Computed values

* NiAs-type AsTi, at 6 GPa: r²SCAN lattice parameter a 3.606 Å, unit-cell edge length c 5.988 Å, volumetric mass density 6.047 g/cm^3, average nearest-neighbor distance 2.564 Å, d_min(As–first shell) 2.564 Å, longest As–X distance (X = first-shell neighbor) 2.564 Å [observed: AsTi (β, NiAs type, P63/mmc) at ambient pressure: a = 3.64, c = 6.15 Å]
* Cl₂O₂S (Fdd2), at 2 GPa: r2SCAN+D3(BJ) lattice parameter a 9.603 Å, lattice constant b 13.84 Å, volumetric mass density 2.412 g/cm^3, average nearest-neighbor distance 1.653 Å, d_min(Cl–first shell) 2.000 Å, longest Cl–X distance (X = first-shell neighbor) 2.000 Å